Calculated properties

Compound & Symmetry & Case & experiment & Method & Remark & Result \\
\hline
AuAlF6 & R-3 & - & - & SevenNet-0 (machine-learned potential) & - & cell volume per atom 12.9 Å^3/atom \\
MgMoN2 & P6_3mc & - & - & DFT-PBEsol & - & D_calc 5.755 g/cc; nearest-neighbor distance averaged over all atoms 2.027 Å; cell parameter a 2.922 Å; c 11.57 Å; Mg-site bond length averaged over the 4 nearest neighbours 2.082 Å \\
ReMoS3Te & P3m1 & under 1.5 GPa & - & rVV10 & - & cell volume per atom 19.4 Å^3/atom \\
RbNaSc2S4 & P-6m2 & - & - & RPA@r2SCAN & - & heat of formation -2.08 eV atom⁻¹ \\
BaB2GeO6 & R-3 & - & - & MACE-MPA-0 (machine-learned potential) & - & G_Hill 49.60 GPa; Young's modulus E in the Hill approximation 128.6 GPa; c11 256.8 GPa; c12 71.90 GPa; c13 72.85 GPa; c33 100.2 GPa \\
nickel stannate (NiSnO3) & R3c & - & - & PBEsol+SOC & not the ground state & largest on-site spin moment 1.547 Bohr magnetons; largest single-atom μ_orb (magnitude) 0.134 Bohr magnetons \\
Ni3In2Sn & P6/mmm & - & - & SG4 & - & cell volume per atom 16.7 Å^3/atom \\
CaIn2TiO6 & R3 & - & - & DFT-HSE06 & - & theoretical Eg (direct) 4.373 eV \\
Hg2Te2Se3S & Cm & - & - & HSE06+D3 & - & highest Gamma-point phonon wavenumber of the calculated cell 320.6 1/cm \\
α-tin(II) sulfide & - & (010) plane strained biaxially by +2.4%, remaining dimensions unchanged & - & DFT-PBEsol & doubtful: it relaxed to a cell whose proportions differ from the given one's by over 8%; without LO-TO splitting & top zone-centre optical mode 272 1/cm \\
Be2Zn3CdSe2Te4 & C2 & uniaxial strain ∥ [100]: -1% & - & PBEsol0 & - & theoretical Eg (direct) 2.640 eV \\
strontium aluminate (SrAl2O4) & C2 & +0.75% (010) biaxial strain & unstrained SrAl2O4 (P21): refractive index = 1.663 (at 589 nm, greatest principal value) & DFT-r2SCAN & - & lowest zone-center optical phonon frequency (negative if imaginary) 74.80 1/cm; relative permittivity εr (electronic contribution, averaged over directions) 2.747; isotropically averaged refractive index n(λ → ∞) 1.657 \\